DFT-HSE06 run on InAl7PAs7 (Cm), neutral P-on-As antisite (site 2 of 5), 32-atom cell finished: calculated width of the largest electronic gap close to E_F = 2.022 eV, calculated HOMO-LUMO energy gap ΔE_HL = 2.022 eV
DFT (LDA) run on Sb3AsS6 (P21/m), sheet, 1 layer finished: electron affinity = 4.7 eV
TM run on Pd6LaSi4 (No. 187) finished: D(E) averaged from about 0.4 eV below to about 0.4 eV above E_F = 0.456 states/eV per atom
DFT-r2SCAN run on Bi3Mg4Cs (No. 123), neutral missing Cs atom, 32-atom supercell finished: average outward displacement of the defect's nearest neighbors = -0.006 Å, largest atomic shift in the host crystal = 0.067 Å
DFT-r2SCAN run on Pt4Ni5 (No. 139) finished: magnetic moment per atom = 0.6 μ_B/atom
r2SCAN+SOC run on Zn6S5Se (No. 6), neutral missing S atom (site 4 of 5), pure-element reservoirs, 24-atom supercell (remark: doubtful: it includes the strain energy of another functional's geometry) finished: formation enthalpy = 4.3 eV
DFT-PBEsol run on SnPb4Se3TeS (No. 6) finished: mean bond length at the Te site for 6-fold coordination = 3.137 Å, mean bond length at the S site for 6-fold coordination = 3.044 Å
DFT-PBEsol run on SnMnSb2O8 (010) (No. 65), slab thickness = 6.8 Å (remark: not the ground state) finished: magnetic moment per atom = 0.4 μ_B/atom
DFT-r2SCAN run on Al3InAs4 (No. 156), neutral missing Al atom (site 3 of 3), pure-element reservoirs, 32-atom supercell finished: formation enthalpy = 4.2 eV
HSE03 run on MnS2 (No. 164), freestanding sheet, layer count 1 finished: largest on-site spin moment = 3.416 μB
DFT-PBEsol run on PtCuF6 (No. 163), neutral missing Cu atom, 48-atom supercell finished: D(E) averaged from about 0.4 eV below to about 0.4 eV above E_F = 0.532 states/eV per atom, degree of spin polarisation around E_F = -50.49 %, net spin magnetization integrated over the cell = 7 μB, largest on-site spin moment = 0.727 μB
GW (G0W0@r2SCAN) run on Bi2Ge2O7 (No. 12) finished: calculated E_gap = 3.4 eV
r2SCAN+SOC run on Zn4PdPt (No. 12) (remark: doubtful: it includes the strain energy of another functional's geometry) finished: formation energy = -0.4 eV per atom
DFT-PBEsol run on Al3B2As5 (R3m), (11-20) surface, 3.7 Å film finished: ionization potential = 5.4 eV
DFT-PBEsol run on CoNi3Cu10 (C2) finished: formation energy = 0.1 eV per atom
DFT-PBEsol run on Ni3PdGeSi (11-20) (No. 156), slab thickness = 7.9 Å finished: D(E) averaged from about 0.2 eV below to about 0.2 eV above E_F = 0.606 states/eV per atom
DFT-r2SCAN run on Al2Ga3P5 (100) (No. 44), slab thickness = 5.8 Å finished: ionization potential = 5.7 eV
DFT-r2SCAN run on HgMnC4N4S4 (No. 1) finished: lattice parameter along the a axis = 4.427 Å, length of lattice vector b = 8.322 Å, c lattice constant = 8.322 Å
DFT-PBEsol run on Ni6Sc2Si (0001) (No. 164), slab thickness = 5.3 Å finished: surface energy σ = 1.8 J/m²
DFT-PBEsol run on Sn2Zn2P3Sb (No. 5), Bi at the Sb position, 1-in-4 replacement finished: substitution energy E_sub = 0.4 eV
DFT-PBEsol run on In2PSb (100) (No. 5), slab thickness = 17.5 Å finished: calculated E_gap = 0.6 eV
optB88-vdW run on TaZrSe4 (No. 164) finished: D(E) averaged from about 0.4 eV below to about 0.4 eV above E_F = 0.387 states/eV per atom
HSE12s run on SnBi2FeO6 (010) (No. 14), slab thickness = 6.0 Å finished: magnetic moment per atom = 0.4 μ_B/atom
DFT-PBEsol run on Lu2Ge2O7 (C2/m), Cl substituting for O (site 3 of 3), 1 in 21 finished: net spin magnetization integrated over the cell = 1 μB, largest on-site spin moment = 0.141 μB
DFT-PBEsol run on Cd2BaCs2S4 (No. 12) finished: polycrystalline shear modulus in the Voigt-Reuss-Hill approximation = 13.13 GPa, Young's modulus (Voigt–Reuss–Hill average) = 33.02 GPa, Voigt-Reuss-Hill Poisson ratio ν_VRH = 0.257, longitudinal acoustic velocity (polycrystalline average) = 2.991 km/s, polycrystalline shear wave velocity = 1.710 km/s, Θ_D (elastic) = 179.9 K
HSEsol run on RhNb (110) (No. 51), slab thickness = 5.1 Å finished: electron work function = 4.1 eV
r2SCAN+D3(BJ) run on TaS5 (P21/m) finished: formation energy = -0.6 eV per atom
HSEsol run on Sr3AsSb (Pmmn) finished: calculated minimum direct band gap = 1.405 eV
DFT (LDA) run on Pt2SnVSe8 (No. 12) (remark: doubtful: differences from other cells or methods may come from unequal k-meshes, smearings or other settings) finished: degree of spin polarisation around E_F = 43.22 %
DFT-PBEsol run on AlGa3InP5 (010) (No. 8), slab thickness = 5.9 Å finished: ionization potential = 5.5 eV
PET-OMat-S (machine-learned potential) run on Ti8Si (100) (No. 139), slab thickness = 17.2 Å finished: surface energy σ = 1.9 J/m²
DFT-HSE06 run on Ga2SiS (I-42d), (110) surface, 11.7 Å film finished: electron affinity = 3.9 eV